[HSE06 + SOC] Mg0.3125Cd0.6875S/Hg0.5Zn0.0625Cd0.4375S heterojunction on Hg0.0625Mg0.9375S(001): E_c(Hg0.5Zn0.0625Cd0.4375S) - E_c(Mg0.3125Cd0.6875S) = -0.962 eV, E_v(Mg0.3125Cd0.6875S) - E_v(Hg0.5Zn0.0625Cd0.4375S) = -0.586 eV, theoretical band gap E_g of Mg0.3125Cd0.6875S = 2.69 eV, theoretical band gap E_g of Hg0.5Zn0.0625Cd0.4375S = 1.14 eV
[HSE06 + SOC] In0.25Al0.1875Ga0.5625As/Al0.4375Ga0.5625As0.75Sb0.25 heterojunction on GaAs(001): E_c(Al0.4375Ga0.5625As0.75Sb0.25) - E_c(In0.25Al0.1875Ga0.5625As) = 0.371 eV, E_v(In0.25Al0.1875Ga0.5625As) - E_v(Al0.4375Ga0.5625As0.75Sb0.25) = -0.182 eV, theoretical band gap E_g of In0.25Al0.1875Ga0.5625As = 1.26 eV, theoretical band gap E_g of Al0.4375Ga0.5625As0.75Sb0.25 = 1.45 eV
[HSE06 + SOC] Zn0.4375Mg0.5625S0.6875Te0.3125/Zn0.875Cd0.125S0.25Se0.75 on GaAs(001): E_c(Zn0.875Cd0.125S0.25Se0.75) - E_c(Zn0.4375Mg0.5625S0.6875Te0.3125) = -0.427 eV, E_v(Zn0.4375Mg0.5625S0.6875Te0.3125) - E_v(Zn0.875Cd0.125S0.25Se0.75) = 0.327 eV, theoretical band gap E_g of Zn0.4375Mg0.5625S0.6875Te0.3125 = 2.40 eV, theoretical band gap E_g of Zn0.875Cd0.125S0.25Se0.75 = 2.30 eV
[HSE06 + SOC] In0.1875Ga0.8125Sb/In0.0625Al0.9375Sb on InAs(001): E_c(In0.0625Al0.9375Sb) - E_c(In0.1875Ga0.8125Sb) = 0.474 eV, E_v(In0.1875Ga0.8125Sb) - E_v(In0.0625Al0.9375Sb) = 0.453 eV, theoretical band gap E_g of In0.1875Ga0.8125Sb = 0.439 eV, theoretical band gap E_g of In0.0625Al0.9375Sb = 1.37 eV
[HSE06 + SOC] Al0.1875Ga0.8125N/In0.125Al0.875N on AlN(0001): E_c(In0.125Al0.875N) - E_c(Al0.1875Ga0.8125N) = 0.365 eV, theoretical band gap E_g of Al0.1875Ga0.8125N = 3.69 eV, theoretical band gap E_g of In0.125Al0.875N = 4.46 eV
[HSE06 + SOC] Ge0.5Si0.5/Si heterojunction on Si0.53125Ge0.46875(001): E_c(Si) - E_c(Ge0.5Si0.5) = -0.441 eV, E_v(Ge0.5Si0.5) - E_v(Si) = 0.281 eV, theoretical band gap E_g of Ge0.5Si0.5 = 0.974 eV, theoretical band gap E_g of Si = 0.814 eV [expt.: the interface of Si with Si0.5Ge0.5: conduction band offset = 30 meV (Si0.5Ge0.5's edge is the higher, film, strained, on unstrained Si (y = 0), error 60 meV, in situ x-ray photoemission), valence band offset = 360 meV (Si0.5Ge0.5's edge is the higher, film, strained, on unstrained Si (y = 0), error 60 meV, in situ x-ray photoemission)]
[HSE06 + SOC] Ga0.5In0.5P/In0.5Al0.125Ga0.375As0.8125P0.1875 heterojunction on GaAs(001): E_c(In0.5Al0.125Ga0.375As0.8125P0.1875) - E_c(Ga0.5In0.5P) = -0.341 eV, E_v(Ga0.5In0.5P) - E_v(In0.5Al0.125Ga0.375As0.8125P0.1875) = -0.472 eV, theoretical band gap E_g of Ga0.5In0.5P = 1.94 eV, theoretical band gap E_g of In0.5Al0.125Ga0.375As0.8125P0.1875 = 1.13 eV
[a dielectric-dependent hybrid + SOC] β-Ga1.75In0.25O3/β-AlGaO3 heterojunction on β-Ga2O3(−201): E_c(β-AlGaO3) - E_c(β-Ga1.75In0.25O3) = 0.885 eV, theoretical band gap E_g of β-Ga1.75In0.25O3 = 4.87 eV, theoretical band gap E_g of β-AlGaO3 = 6.05 eV